The F interstitial in Ta₂O₅ [Pmmn, No. 59] was studied in r²SCAN, against HSE06's band edges, where its defect's deepest level, from the nearer band edge equals 0.62 eV and its defect's acceptor level, above the valence-band top equals 0.62 eV.